DFT results

1. the reaction Mo((CH3)3CN)2* → Mo(CH3C(CH2)(CH3)N)((CH3)3CN)* + H* on Mo/N-terminated β-Mo2N(001): rev-vdW-DF2 (remark: this method puts whole depositions too far uphill; the program warned about an electronic state) reaction energy (each species adsorbed separately) 0.00 eV
2. the 180° domain wall on (010) in polar orthorhombic (Pca21) Zr0.750Ti0.250O2, with the tetragonal pattern reversed and the polar layers in register, which is locally Pbca, one random arrangement of 168 sites: r²SCAN+rVV10 mean bond length of Zr (inside a domain) 2.168 Å, mean bond length of Ti (inside a domain) 2.013 Å, mean bond length of Zr (at the wall) 2.160 Å, mean bond length of Ti (at the wall) 2.066 Å
3. antiparallel two-layer stack with HfS₂ below, SnS₂ above and atomic planes ordered AbC AcB from the bottom up, sites lettered from the bottom, anions in capitals, strained to a common lattice: r²SCAN+rVV10 (remark: not checked against measurements) interlayer spacing between the facing atomic planes 3.053 Å, electrostatic potential step (vacuum above minus below) 13.5 mV, interlayer shear mode of rigid layers 17.0 cm-1, interlayer breathing mode of rigid layers 32.1 cm-1, electron transfer from the lower layer to the upper 0.14 ×10¹² cm⁻²
4. Ru(0001) (clean surface), reaction Ru(EtCp)2 → C14H17Ru* + H* (by C-H scission; Ru(EtCp)2 = bis(ethylcyclopentadienyl)ruthenium) at a full inhibitor layer of C6H6 (bound by C6H6 → C6H6*; 2.5 per nm²), less one molecule per cell,, 1.57 nm² cell, gas at 10 Pa: transition-state theory on optB88-vdW//r²SCAN+rVV10 (remark: not checked against measurements; assumes that the H is carried off; the inhibitors move aside, over an unknown barrier; with estimated vibrations) log10 of the net rate per site in s⁻¹, ignoring competing reactions (150 °C) 1.1, log10 of the net rate per site in s⁻¹, ignoring competing reactions (250 °C) 0.6, log10 of the net rate per site in s⁻¹, ignoring competing reactions (350 °C) 0.3
5. Ir (space group Fm-3m, no. 225), Cu solute substituting for Ir at the 60° dislocation with Burgers vector 1/2⟨110⟩, Burgers vector 1/2⟨110⟩, line along ⟨110⟩, glide plane (111), one defect per 8.1 Å of line: PBEsol distance from Cu to its nearest atom (at the core) 2.54 Å, Löwdin charge of Cu (at the core) 0.56 e, distance of its best site from the core's centre 6.2 Å, excess Voronoi volume of its best site in the clean core -1.8 %
6. zinc oxide ZnO, S(O)–Znᵢ pair, charge +2, atom: Zn with 5 O at 2.01 to 2.51 Å, 1 S at 2.40 Å and 6 Zn at 2.46 to 2.69 Å, part of the defect: r²SCAN ΔSCF (remark: such values missed their lab check, which had only other elements) core-level Zn 2p binding-energy shift (relative to the perfect crystal) 2.22 eV, initial-state part of the Zn 2p shift (relative to the perfect crystal) 2.62 eV, final-state (screening) part of the Zn 2p shift (relative to the perfect crystal) -0.40 eV
7. rutile GeO₂, Ga(Ge), in the growth that favours it most, with chemical potentials relative to the elements of -3.57 eV for Ga and -3.25 eV for Ge: r²SCAN with HSE06 band edges (remark: not checked against measurements) formation energy with Fermi level at valence band top (charge -1) 2.48 eV, formation energy with Fermi level in mid gap 0.60 eV
8. quartz (SiO₂) (space group P3₂21, no. 154), Fe(Si), net spin 3 μB at charge +1 and 4 μB at charge 0: HISS (remark: such values missed their lab check) vertical emission energy if radiative (electron capture at charge +1) 6.96 eV, vertical photoionization energy (hole release from charge +1) 2.02 eV